First-principles data

- OsPb₂H₆ (osmium lead hydride) (Fm-3m): r²SCAN+rVV10 magnetic moment 0.00 μB per atom
- BaCClNS (P2₁/m): hybrid DFT (HSE06) magnetic moment 0.00 μB per atom
- intermetallic Ba₄CdSn₆ (P-6m2): DFT-PBE magnetic moment 0.00 μB per atom
- intermetallic BaPdGa₃ (Cmcm): DFT (r2SCAN) magnetic moment 0.00 μB per atom
- intermetallic ThZn₂Al₂ (I4/mmm): DFT (r2SCAN) magnetic moment 0.00 μB per atom
- intermetallic LiSn (Pmma): DFT (r2SCAN) magnetic moment 0.00 μB per atom
- ThTiBr4Cl4 (I-4): r²SCAN+rVV10 magnetic moment 0.00 μB per atom
- Bi₂Cl₄HgSe₂ (C2/m): DFT-PBEsol magnetic moment 0.00 μB per atom
- YAB (Al₃B₄O₁₂Y) (R32): DFT (r2SCAN) magnetic moment 0.00 μB per atom
- Sr₅Ta₄O₁₅ (strontium tantalum oxide) (P-3c1): DFT (r2SCAN) magnetic moment 0.00 μB per atom
- NbO2I (Pnma): r²SCAN+D4 magnetic moment 0.00 μB per atom
- Ti7C (R3m): DFT-PBEsol magnetic moment 0.00 μB per atom
- B₂Bi₂O₈Zr (R-3m): r²SCAN+rVV10 magnetic moment 0.00 μB per atom
- intermetallic NaLiPd₂ (P-6m2): DFT (r2SCAN) magnetic moment 0.00 μB per atom
- PbBiO2I (Cmmm): hybrid DFT (HSE06) magnetic moment 0.00 μB per atom
- LaBiCu₂S₄ (lanthanum bismuth copper sulfide) (Pm): DFT (r2SCAN) magnetic moment 0.00 μB per atom